| Formula | Case | Method | Remark | Electronic free energy relative to Ab Bc stacking with 3×10¹³ holes per cm² [meV per unit cell] | Electronic free energy relative to Ab Bc stacking with 1×10¹³ holes per cm² [meV per unit cell] | Electronic free energy relative to Ab Bc stacking with 0.3×10¹³ holes per cm² [meV per unit cell] | Electronic free energy relative to Ab Bc stacking with no carriers [meV per unit cell] |
|---|---|---|---|---|---|---|---|
| parallel bilayer of BN midway between Ab Bc and Ab Ca stacking | bottom-up stacking notation, uppercase anions, clamped-ion calculation with symmetric dual-gate doping and 300 K carriers | LDA | not checked against measurements | 3.63 | 4.36 | 4.57 | 4.65 |